Computed values

## hexagonal Mg$_{4}$Ga$_{3}$ [P6$_{3}$/m, hexagonal]
r²SCAN results
plasma frequency: 5.91 eV
rms Fermi velocity: 8.69 ×10⁵ m/s
resistivity times mean free path: 13.2 ×10⁻¹⁶ Ω m²
lowest plasma frequency: 5.79 eV
highest plasma frequency: 6.13 eV
resistivity times mean free path along best axis: 11.9 ×10⁻¹⁶ Ω m²

## trigonal Ba$_{3}$ScRu$_{2}$O$_{9}$ [P-3m1, trigonal]
r²SCAN results
plasma frequency: 1.77 eV
rms Fermi velocity: 3.08 ×10⁵ m/s
resistivity times mean free path: 48.8 ×10⁻¹⁶ Ω m²
lowest plasma frequency: 0.12 eV
highest plasma frequency: 2.17 eV
resistivity times mean free path along best axis: 32.6 ×10⁻¹⁶ Ω m²

## Sc3ZrSb4 [Cmmm]
r²SCAN+rVV10 results
plasma frequency: 3.63 eV
rms Fermi velocity: 6.40 ×10⁵ m/s
resistivity times mean free path: 24.1 ×10⁻¹⁶ Ω m²
lowest plasma frequency: 3.55 eV
highest plasma frequency: 3.67 eV
resistivity times mean free path along best axis: 23.5 ×10⁻¹⁶ Ω m²

## monoclinic NbV$_{2}$Pt$_{8}$ [C2/m, monoclinic]
r²SCAN results
plasma frequency: 1.95 eV
rms Fermi velocity: 1.65 ×10⁵ m/s
resistivity times mean free path: 23.7 ×10⁻¹⁶ Ω m²
lowest plasma frequency: 1.65 eV
highest plasma frequency: 2.42 eV
resistivity times mean free path along best axis: 15.8 ×10⁻¹⁶ Ω m²

## tetragonal YScZr$_{2}$Sb$_{2}$ [I4mm, tetragonal]
r²SCAN results
plasma frequency: 3.24 eV
rms Fermi velocity: 3.20 ×10⁵ m/s
resistivity times mean free path: 17.2 ×10⁻¹⁶ Ω m²
lowest plasma frequency: 2.59 eV
highest plasma frequency: 3.52 eV
resistivity times mean free path along best axis: 14.7 ×10⁻¹⁶ Ω m²

## Sc3Cu4Si4 [Immm]
r²SCAN results
plasma frequency: 3.17 eV
rms Fermi velocity: 5.41 ×10⁵ m/s
resistivity times mean free path: 28.4 ×10⁻¹⁶ Ω m²
lowest plasma frequency: 2.38 eV
highest plasma frequency: 3.79 eV
resistivity times mean free path along best axis: 21.7 ×10⁻¹⁶ Ω m²

## Mn2IrSi [I-4m2]
r²SCAN results
plasma frequency: 2.21 eV
rms Fermi velocity: 2.31 ×10⁵ m/s
resistivity times mean free path: 25.0 ×10⁻¹⁶ Ω m²
lowest plasma frequency: 2.09 eV
highest plasma frequency: 2.27 eV
resistivity times mean free path along best axis: 22.9 ×10⁻¹⁶ Ω m²

## orthorhombic MgRuSi [Fmmm, orthorhombic]
r²SCAN results
plasma frequency: 1.49 eV
rms Fermi velocity: 4.09 ×10⁵ m/s
resistivity times mean free path: 112 ×10⁻¹⁶ Ω m²
lowest plasma frequency: 0.97 eV
highest plasma frequency: 2.07 eV
resistivity times mean free path along best axis: 69.7 ×10⁻¹⁶ Ω m²

## tetragonal Zr$_{4}$GaGe [I422, tetragonal]
r²SCAN results
plasma frequency: 3.69 eV
rms Fermi velocity: 3.77 ×10⁵ m/s
resistivity times mean free path: 14.3 ×10⁻¹⁶ Ω m²
lowest plasma frequency: 3.33 eV
highest plasma frequency: 4.33 eV
resistivity times mean free path along best axis: 11.5 ×10⁻¹⁶ Ω m²

## tetragonal Sc$_{5}$Rh$_{4}$Ir [P4/mmm, tetragonal]
r²SCAN results
plasma frequency: 3.87 eV
rms Fermi velocity: 6.16 ×10⁵ m/s
resistivity times mean free path: 22.1 ×10⁻¹⁶ Ω m²
lowest plasma frequency: 3.71 eV
highest plasma frequency: 4.16 eV
resistivity times mean free path along best axis: 20.1 ×10⁻¹⁶ Ω m²

## tetragonal MgNi$_{9}$Sb$_{2}$ [P4/mmm, tetragonal]
r²SCAN results
plasma frequency: 2.02 eV
rms Fermi velocity: 2.04 ×10⁵ m/s
resistivity times mean free path: 30.4 ×10⁻¹⁶ Ω m²
lowest plasma frequency: 1.21 eV
highest plasma frequency: 2.32 eV
resistivity times mean free path along best axis: 22.9 ×10⁻¹⁶ Ω m²

## tetragonal NdNi₂Sb₂ [No. 129]
r²SCAN results
plasma frequency: 3.81 eV
rms Fermi velocity: 5.31 ×10⁵ m/s
resistivity times mean free path: 19.2 ×10⁻¹⁶ Ω m²
lowest plasma frequency: 3.31 eV
highest plasma frequency: 4.03 eV
resistivity times mean free path along best axis: 16.7 ×10⁻¹⁶ Ω m²